| compound | space group | system | theory | remark | result |
|---|---|---|---|---|---|
| Zn<sub>2</sub>ScO<sub>2</sub>N | P-3m1 | - | DD-r2SCANH with spin-orbit coupling | - | DD-r²SCANH direct–fundamental gap difference E<sub>g</sub>,dir − E<sub>g</sub> 0.00 eV |
| CuRhSnS4 | Imma | - | DFT (r2SCAN) | - | compression modulus 96 GPa |
| Ce2BiN2 | I4/mmm | (101) surface | r2SCAN+rVV10 | - | surface energy σ 1.03 J m⁻² |
| UNi<sub>5</sub> | F-43m | - | DFT (PBEsol) | - | energy to promote an f electron to empty band states (Hubbard-I limit) 2.0 eV |
| LaIr<sub>2</sub>SiAs | P4/nmm | (0 0 1) face | PET-MAD, on structures that it relaxed and DFT didn't | on (001), nearest to As and Ir | E<sub>a</sub>(N<sub>2</sub>(g) dissociative adsorption, MLIP//MLIP) 2.59 eV; transition-state energy E<sub>TS</sub> for dissociative adsorption of N<sub>2</sub> (ML force field for both relaxation and energies) 2.59 eV; co-adsorption energy of neighbouring N<sub>2</sub> fragments from a machine-learning interatomic potential at its own optimised geometries 1.61 eV |
| Cd4Te3S | Pmm2 | - | r2SCAN+rVV10 | - | density ρ 5.62 g/cm³; energy relative to the most stable decomposition products 21 meV atom⁻¹; crystal binding energy relative to isolated atoms 2.55 eV/atom |
| Ca26TeS27 | I4/mmm | - | DFT (r2SCAN) | - | heat of formation -2.33 eV/atom |
| SnSe doped to 10^20.1 cm⁻³ with potassium, grown at 400 °C in 10^−2.5 bar of hydrogen with the anion chemical potential a fraction 1 of the way from the anion-poor to the anion-rich limit, and subsequently annealed at 275 °C | - | - | VASP (PBEsol with hybrid band edges) | in holes, at the solubility limit | log₁₀ of the upper limit on doping in cm⁻³ 18.98 |
| ZnInGaS<sub>4</sub> | I-4 | - | r2SCAN+rVV10 | - | magnetization M 0.00 μB/atom |
| NiPdO<sub>4</sub> | P2<sub>1</sub>/c | - | r2SCAN+rVV10 | - | V/N 9.4 Å³/atom |
| layer of InP on −1.7%-strained GaIn<sub>3</sub>As<sub>4</sub>, starting with the cation plane | - | - | DFT (PBEsol) | - | magnitude of the lattice strain in the barrier layer 0.00997 % |
| Be in a 15 nm thick Ga<sub>22</sub>In<sub>14</sub>N<sub>36</sub> layer | - | - | HSE06 with charge correction | - | transition level referenced to the VBM 0.8397 eV |